DFT results

We ran r²SCAN on LiCu3ZrTe4 (lithium copper zirconium telluride) in P-43m and found that its median photon energy of the optical transitions is 4.177 eV.

We ran HSE on cadmium pyrotantalate in C2/m and found that its median photon energy of the optical transitions is 9.470 eV.